Compound & System & Method & Remark & ⁶⁷Zn quadrupole coupling constant (C_Q) [MHz] & Asymmetry parameter η of the electric field gradient tensor \\
\hline
glassy InGaZnO4 & Zn atom (bonded to 4 O; 3.67 Å from the defect) at interstitial H (charge -1; as a hydroxyl; nearest metals Ga at 2.7 Å, In at 2.8 Å, In at 2.8 Å, Zn at 2.9 Å and In at 2.9 Å) & DFT-r2SCAN & such values missed their lab check; a learned potential made the glass; it may ionize in a larger cell; metals trap two of the electrons, and in HSE06 such forms are almost never as stable as charge +1 & 19.9 & 0.81 \\